With PBE, we obtain for WC-type hafnium monosulfide a cell volume per atom of 17.2 Å³/atom.
Calculations on GaYO3 (space group R-3c) with revPBE (remark: doubtful: it includes the strain energy of another functional's geometry) yield an enthalpy of formation of -2.47 eV/atom.
Calculations on Ge2InSb3Se8 (space group C222) with PBEsol yield a DOS within ~0.4 eV of EF of 0.279 states/eV per atom.
With PBE, we obtain for SnSi6C7 (space group R3m) (-1.5% uniaxial strain along [11-20]) a cell volume per atom of 11.2 Å³/atom.
With GFN1-xTB (tight binding), we obtain for trigonal Mo2NbS8Ti (space group P3m1, No. 156) (-1% equibiaxial strain in (0001)) a cell volume per atom of 16.9 Å³/atom.
With PBEsol, we obtain for ScCu2InO4 (space group C2/m) (+3% uniaxial strain along [001]) a mean strain normal to the load axis of -0.713 %.
With PBE, we obtain for InAl3N2P2 (space group Pm) a cell volume per atom of 16.3 Å³/atom.
Calculations on Ag2HgO2 (space group I4/mmm) with PBEsol yield a minimum optical phonon frequency ω_min at the Γ point (imaginary modes negative) of -35.68 1/cm.
With SCAN, we obtain for orthorhombic ordered WGe0.25Si1.75 (space group Amm2, No. 38) a DOS within ~0.4 eV of EF of 0.102 states/eV per atom.
With PBEsol, we obtain for monoclinic Bi2Cd3Pd3 (space group Pm, No. 6) a theoretical band gap of 0.00 eV.
Calculations on wurtzite AlP (space group P63mc) (+2% biaxial strain in the (0001) plane) with PBE yield a strain energy per atom of 9.343 meV per atom and an average in-plane stress (tensile positive) of 3.420 GPa.
Calculations on YScTa2O8 (space group P2) (+0.8% uniaxial strain along [010]) with PBE yield a theoretical band gap of 4.20 eV.
With PBEsol, we obtain for monoclinic ordered Ta0.5Nb0.5W (space group P2/m, No. 10) a DOS within ~0.2 eV of EF of 0.682 states/eV per atom.
Calculations on monoclinic ordered TiSi0.625Ge0.375 (space group Cm, No. 8) (under 4 GPa pressure) with PBE yield a DOS within ~0.4 eV of EF of 0.571 states/eV per atom.
With PBEsol, we obtain for Co2Pt2SiGe (space group P-6m2) a cell volume per atom of 13.0 Å³/atom.
Calculations on cassiterite (tin(IV) oxide) (+1.6% equibiaxial strain in (001)) with LDA yield a minimum optical phonon frequency ω_min at the Γ point (imaginary modes negative) of 110.3 1/cm.
Calculations on MgCdZnSe3 (space group P3m1) (on the lattice of MgCdZnS3) with PBE yield a conduction-band effective mass of 0.13 m_0.
With PBEsol, we obtain for a freestanding sheet of tungsten(IV) selenide (remark: without LO-TO splitting) an ω_max(Γ) of 309 1/cm.
With PBEsol, we obtain for PdNi (space group P-6m2) an enthalpy of formation of 0.10 eV/atom.
Calculations on monoclinic ordered GaAs0.75P0.25 (space group Cm, No. 8) (-3% equibiaxial strain in (001)) with PBE+D3+SOC yield a hole effective mass (harmonic mean over directions) of 0.152 m_0.
With LDA, we obtain for orthorhombic Br2F2Sn (space group Cmmm, No. 65) (+1.2% equibiaxial strain in (010)) (remark: doubtful) a hole effective mass (harmonic mean over directions) of 1.754 m_0.
Calculations on cubic Co7Ru (space group Im-3m, No. 229) with SevenNet-l3i5 (machine-learned potential) (remark: without LO-TO splitting) yield an ω_max(Γ) of 283 1/cm.
Calculations on monoclinic AlLuO7Si2 (space group C2/c, No. 15) (lattice parameters set to LuScSi2O7 values) with r²SCAN yield a conduction-band effective mass of 0.43 m_0.
Calculations on a freestanding sheet of ordered Mo0.5W0.5S2 with optB86b-vdW yield an enthalpy of formation of -0.95 eV/atom.